Computed values

[r2SCAN] Lu4PdPtN4 (Cmmm): formation energy from the elements = -1.66 eV/atom
[LDA] TiMoP2 (P6_3/mmc): formation energy from the elements = -1.03 eV/atom
[BEEF-vdW] SnHfSSe3 (Pm): formation energy from the elements = -0.85 eV/atom
[PBEsol] Sr2AuBiO6 (C2/m): formation energy from the elements = -1.68 eV/atom
[PBEsol] Li2GeSe3 (Cm): formation energy from the elements = -0.65 eV/atom
[MACE-MPA-0 (machine-learned potential)] Ti2MnPt2CuGa2 (P-4m2): formation energy from the elements = -0.58 eV/atom
[PBEsol] NiAg2In3 (P3m1): formation energy from the elements = 0.12 eV/atom
[PBEsol] LuCr4Cu3O12 (Im-3): formation energy from the elements = -1.78 eV/atom
[N12] PtCuGaAl (F-43m): formation energy from the elements = -0.52 eV/atom
[SevenNet-l3i5 (machine-learned potential)] CrPt4 (I4/m) (remark: not the ground state): formation energy from the elements = -0.19 eV/atom
[HSE06] EuNiCu2 (R3m) (remark: doubtful: it includes the strain energy of another functional's geometry): formation energy from the elements = -0.03 eV/atom
[rMS-RPBEl] Au2TiF6 (P-31m): formation energy from the elements = -1.75 eV/atom
[r²SCAN+D3(BJ)] CTe2 (carbon ditelluride) (Pnma): formation energy from the elements = 1.12 eV/atom
[HSE06] CaPbSn2Te4 (Imma), Imma order with 46% unlike pairs: formation energy from the elements = -0.69 eV/atom
[r2SCAN] Y4HfNi5 (P4/mmm): formation energy from the elements = -0.37 eV/atom
[r2SCAN] CdHg2S2Se (Cmc2_1): formation energy from the elements = -0.39 eV/atom